DFT results

## clean CoSi2(111) surface with Si-Co-Si trilayer termination, HfCl4 adsorbed on a full inhibitor layer of butanethiol (bound by BuSH → C4H9S* + H*; 3.6 per nm²), less one molecule per cell,, 1.10 nm² cell
transition-state theory on rev-vdW-DF2//r2SCAN+rVV10 results
remark: not checked against measurements; with estimated vibrations
Arrhenius activation energy of molecular desorption (250 °C): 0.46 eV
log10 of the rate constant of molecular desorption in s⁻¹ (150 °C): 11.0
log10 of the rate constant of molecular desorption in s⁻¹ (250 °C): 12.1
log10 of the rate constant of molecular desorption in s⁻¹ (350 °C): 12.8

## clean tungsten (110) surface, reaction Hf(NEtMe)4 → C12H31HfN4* + H* (by C-H scission; Hf(NEtMe)4 = tetrakis(ethylmethylamido)hafnium) at a full inhibitor layer of butanethiol (bound by BuSH → C4H9S* + ½ H2; 6.1 per nm²), less one molecule per cell,, 1.48 nm² cell, gas at 10 Pa
transition-state theory on r2SCAN+rVV10 results
remark: not checked against measurements; a higher saddle may lie on the way; the reference layer relaxed to a lower form; with estimated vibrations
Arrhenius activation energy of the reaction from the adsorbed state (250 °C): 2.13 eV
log10 of the prefactor of the reaction from the adsorbed state in s⁻¹ (250 °C): 9.4
log10 of the rate constant of the reaction from the adsorbed state in s⁻¹ (250 °C): -11.2
log10 of the reverse rate constant in s⁻¹ (250 °C): 7.7
log10 of the reaction probability per collision (250 °C): -25.8

## β-Si3N4(0001) with 6.0 Si-H and 6.0 NH per nm², tricarbonyl(trimethylenemethane)ruthenium adsorbed, 1.50 nm² cell
transition-state theory on optB88-vdW//r2SCAN+rVV10 results
remark: not checked against measurements
Arrhenius activation energy of molecular desorption (250 °C): 0.54 eV
log10 of the rate constant of molecular desorption in s⁻¹ (150 °C): 10.5
log10 of the rate constant of molecular desorption in s⁻¹ (250 °C): 11.8
log10 of the rate constant of molecular desorption in s⁻¹ (350 °C): 12.6
log10 of the rate constant of molecular desorption in s⁻¹ (450 °C): 13.2

## HfO2 (amorphous, bare surface), reaction Ru(tmm)(CO)3 → Ru(tmm)(CO)2* + CO (Ru(tmm)(CO)3 = tricarbonyl(trimethylenemethane)ruthenium), 1.19 nm² cell, gas at 10 Pa
transition-state theory on HSE06-D3(BJ)//r2SCAN+rVV10 results
remark: r2SCAN+rVV10 missed its lab check on sticking probabilities; one patch of a glass that a learned potential made; the adsorbed molecule has a nearly broken bond
Arrhenius activation energy of the reaction from the adsorbed state (250 °C): 1.47 eV
log10 of the rate constant of the reaction from the adsorbed state in s⁻¹ (250 °C): -0.4

## bare TaN(100) (cubic, distorted), reaction [C4H12NSi]* + Hf(NMe2)4 → NMe2* + [C4H12NSi]Hf(NMe2)3* (Hf(NMe2)4 = tetrakis(dimethylamido)hafnium) at a full inhibitor layer of bis(dimethylamino)dimethylsilane (bound by SiMe2(NMe2)2 → SiC4H12N* + C2H6N*; 1.3 per nm²), 1.54 nm² cell, gas at 10 Pa
transition-state theory on r2SCAN+rVV10 results
remark: not checked against measurements; from a constrained structure, not a true saddle; its electronic state is in doubt; the ideal slab's distortion is peculiar to this cell; with estimated vibrations
log10 of the prefactor of the reaction from the adsorbed state in s⁻¹ (250 °C): 6.6
log10 of the rate constant of the reaction from the adsorbed state in s⁻¹ (250 °C): -24.0

## (0001) face of 4H-SiC with a single hydrogen atom on every outermost silicon, reaction Mo(PhEt)2 → Mo(PhEt)* + PhEt (Mo(PhEt)2 = bis(ethylbenzene)molybdenum), 0.98 nm² cell
HSE06-D3(BJ)//r2SCAN+rVV10 results
remark: r2SCAN+rVV10 missed its lab check on barriers; a lower path may exist; a structure isn't fully relaxed; on the hexagonally stacked one of this polytype's two terraces
transition-state energy (relative to the separated reactants): 1.21 eV

## amorphous SiO2 with 4.1 OH per nm², reaction Ru(tmm)(CO)3 → Ru(tmm)(CO)2* + CO (Ru(tmm)(CO)3 = tricarbonyl(trimethylenemethane)ruthenium) at a full inhibitor layer of (dimethylamino)dimethyl(octyl)silane (bound by SiMe2(nOct)(NMe2) + H* → SiC10H23* + C2H7N; 2.8 per nm²), 1.45 nm² cell, gas at 10 Pa
transition-state theory on r2SCAN+rVV10 results
remark: not checked against measurements; from a constrained structure, not a true saddle; one patch of a glass that a learned potential made; the final products' energy is unknown; the slab has a lower form; with estimated vibrations
log10 of the net rate per site in s⁻¹, ignoring competing reactions (150 °C): -43.2
log10 of the net rate per site in s⁻¹, ignoring competing reactions (250 °C): -35.3
log10 of the net rate per site in s⁻¹, ignoring competing reactions (350 °C): -29.9

## amorphous WO3 with 4.1 OH per nm² (a model of tungsten's native oxide), reaction O-H* + Ru(tmm)(CO)3 → O-Ru(CO)3(tmm·H)* (Ru(tmm)(CO)3 = tricarbonyl(trimethylenemethane)ruthenium) at a full inhibitor layer of 3-hexyne (bound by hexyne + H* → C6H11*; 2.7 per nm²), less one molecule per cell,, 1.46 nm² cell, gas at 10 Pa
transition-state theory on rev-vdW-DF2//r2SCAN+rVV10 results
remark: not checked against measurements; one patch of a glass that a learned potential made; the product can fall back, so it assumes a further step that takes 1 s; with estimated vibrations
log10 of the net rate per site in s⁻¹, ignoring competing reactions (150 °C): -16.4
log10 of the net rate per site in s⁻¹, ignoring competing reactions (250 °C): -15.9
log10 of the net rate per site in s⁻¹, ignoring competing reactions (350 °C): -15.6

## bare Ru(0001), reaction Ru(acac)2(CO)2 → Ru(acac)2(CO)* + CO* (Ru(acac)2(CO)2 = bis(acetylacetonato)dicarbonylruthenium) at a full inhibitor layer of acetylacetone (enol) (bound by Hacac → C5H7O2* + ½ H2; 2.5 per nm²), 1.57 nm² cell
r2SCAN+rVV10 results
remark: not checked against measurements; other bonds change too
reaction energy (from the separated reactants to the adsorbed products): 0.17 eV

## hydroxylated m-ZrO2(-111) with 4.5 bridging OH/nm², tricarbonyl(cycloheptatriene)molybdenum adsorbed, 1.33 nm² cell
transition-state theory on ωB97M-V//r2SCAN+rVV10 results
remark: not checked against measurements; a lower, reacted state exists; includes a rearrangement of the surface
Arrhenius activation energy of molecular desorption (250 °C): 1.06 eV
log10 of the rate constant of molecular desorption in s⁻¹ (150 °C): 6.0
log10 of the rate constant of molecular desorption in s⁻¹ (250 °C): 8.4
log10 of the rate constant of molecular desorption in s⁻¹ (350 °C): 10.0
log10 of the rate constant of molecular desorption in s⁻¹ (450 °C): 11.2

## a-TiO2 (4.1 OH/nm²) bearing O-MoH(C5H5)2* formed by O-H* + Cp2MoH2 → O-MoH(C5H5)2* + H2, reaction MoH(C5H5)2* + H2 → MoH2(C5H5)2* + H* (with that H on an atom that held the fragment, and then MoC10H12 leaves to the gas), 1.46 nm² cell, gas at 10 Pa
transition-state theory on r2SCAN+rVV10 results
remark: not checked against measurements; one patch of a glass that a learned potential made; with estimated vibrations
Arrhenius activation energy of desorption of the gaseous product (250 °C): 1.07 eV
log10 of the prefactor of desorption of the gaseous product in s⁻¹ (250 °C): 18.1
log10 of the rate constant of desorption of the gaseous product in s⁻¹ (250 °C): 7.8

## clean platinum (111) surface, reaction C5H4N* + H2O → pyridine + OH* at a full inhibitor layer of pyridine (bound by pyridine → C5H4N* + ½ H2; 4.2 per nm²), 1.67 nm² cell
optB88-vdW//r2SCAN+rVV10 results
remark: r2SCAN+rVV10 missed its lab check on layers' densities and losses
activation barrier (from the adsorbed state): 1.70 eV
transition-state energy (relative to the separated reactants): 1.42 eV
reaction energy (from the separated reactants to the adsorbed products): 0.84 eV
reaction energy (from the separated reactants to the separated products): 1.45 eV
desorption energy of the gaseous product: 0.61 eV

## clean molybdenum (110) surface, reaction Mo(CO)6 → Mo(CO)5* + CO* at a full inhibitor layer of 3-hexyne (bound by hexyne → C6H9* + ½ H2; 3.3 per nm²), 1.54 nm² cell, gas at 10 Pa
transition-state theory on r2SCAN+rVV10 results
remark: not checked against measurements; an unconfirmed saddle; with estimated vibrations
Arrhenius activation energy of the reaction from the adsorbed state (250 °C): 1.56 eV
log10 of the prefactor of the reaction from the adsorbed state in s⁻¹ (250 °C): 9.0
log10 of the rate constant of the reaction from the adsorbed state in s⁻¹ (250 °C): -6.1
log10 of the reverse rate constant in s⁻¹ (250 °C): -8.1
log10 of the reaction probability per collision (250 °C): -19.0

## GaN(0001) with a mixed 3:1 OH:H2O termination, one group on every top Ga atom, reaction O-H* + HfCl4 → O-HfCl3* + HCl, 1.05 nm² cell
ωB97M-V//r2SCAN+rVV10 results
remark: r2SCAN+rVV10 missed its lab check on barriers; a lower path may exist; includes a surface proton's move; other bonds change too; the polar slab has an unscreened field; the slab has a lower form
activation barrier (from the adsorbed state): 0.31 eV

## clean copper (111) surface, reaction NiCp2 → C10H9Ni* + H* (by C-H scission; NiCp2 = bis(cyclopentadienyl)nickel) at a full inhibitor layer of aniline (bound by aniline → C6H6N* + ½ H2; 5.4 per nm²), less one molecule per cell,, 1.48 nm² cell, gas at 10 Pa
transition-state theory on r2SCAN+rVV10 results
remark: not checked against measurements; with estimated vibrations
Arrhenius activation energy of the reaction from the adsorbed state (250 °C): 2.77 eV
log10 of the prefactor of the reaction from the adsorbed state in s⁻¹ (250 °C): 13.1
log10 of the rate constant of the reaction from the adsorbed state in s⁻¹ (250 °C): -13.5
log10 of the reverse rate constant in s⁻¹ (250 °C): 7.0
log10 of the reaction probability per collision (250 °C): -25.9

## clean TiN(100) surface, reaction [C2H6N]* + Ru(EtCp)(NC4H4) → EtCp* + [C2H6N]Ru(NC4H4) (Ru(EtCp)(NC4H4) = (ethylcyclopentadienyl)(pyrrolyl)ruthenium) at a full inhibitor layer of bis(dimethylamino)dimethylsilane (bound by SiMe2(NMe2)2 → SiC4H12N* + C2H6N*; 1.1 per nm²), 1.78 nm² cell
optB88-vdW//r2SCAN+rVV10 results
remark: not checked against measurements; from a constrained structure, not a true saddle
transition-state energy (relative to the separated reactants): 3.05 eV

## clean cobalt (0001) surface, reaction [C4H9O3P]H* + MoCl5 → [C4H9O3P]MoCl4* + HCl at a full inhibitor layer of butylphosphonic acid (bound by BuPO3H2 → PC4H10O3* + ½ H2; 5.4 per nm²), 1.47 nm² cell, gas at 10 Pa
transition-state theory on r2SCAN+rVV10 results
remark: not checked against measurements; from a constrained structure, not a true saddle; the adsorbed precursor is ionized, so this holds only at about one per cell; the final products' energy is unknown; with estimated vibrations
log10 of the net rate per site in s⁻¹, ignoring competing reactions (250 °C): -33.0
log10 of the net rate per site in s⁻¹, ignoring competing reactions (400 °C): -25.8
log10 of the net rate per site in s⁻¹, ignoring competing reactions (550 °C): -21.3

## amorphous Al2O3 surface with an OH density of 7.2 nm⁻², reaction O-H* + InCp → O-In* + CpH (InCp = (cyclopentadienyl)indium) at a full inhibitor layer of (dimethylamino)trimethylsilane (bound by SiMe3(NMe2) + H* → SiC3H9* + C2H7N; 2.7 per nm²), 1.11 nm² cell
rev-vdW-DF2//r2SCAN+rVV10 results
remark: not checked against measurements; one patch of a glass that a learned potential made; the slab has a lower form
transition-state energy (relative to the separated reactants): 0.47 eV
activation barrier (from the adsorbed state): 0.93 eV
shift of the transition-state energy by the inhibitor (inhibited less uninhibited surface, each at its best site): 0.51 eV
reaction energy (from the separated reactants to the adsorbed products): -0.52 eV
reaction energy (from the separated reactants to the separated products): -0.19 eV

## hydroxylated wurtzite ZnO(0001) (5.6 bridging OH/nm²), reaction Ru(dmbd)(CO)3 → RuC9H10O3* (in which the surface's O-H bond parts; Ru(dmbd)(CO)3 = tricarbonyl(2,3-dimethylbutadiene)ruthenium), 1.08 nm² cell
optB88-vdW//r2SCAN+rVV10 results
remark: r2SCAN+rVV10 missed its lab check on barriers; the polar slab has an unscreened field
transition-state energy (relative to the separated reactants): -0.29 eV

## bare C54-TiSi2(001), reaction C4H7O* + H2O → butanal + OH* at a full inhibitor layer of butanal (bound by butanal → C4H7O* + H*; 3.8 per nm²), 1.57 nm² cell
optB88-vdW//r2SCAN+rVV10 results
remark: r2SCAN+rVV10 missed its lab check on layers' densities and losses; the slab has a lower form
reaction energy (from the separated reactants to the adsorbed products): -1.14 eV
reaction energy (from the separated reactants to the separated products): 0.32 eV
desorption energy of the gaseous product: 1.46 eV